First-principles data

orthorhombic Y4Se3O4 (Amm2) by DFT (PBEsol) (remark: doubtful) => ⟨ε∞⟩ 12.00, static refractive index n(0) averaged over directions 3.464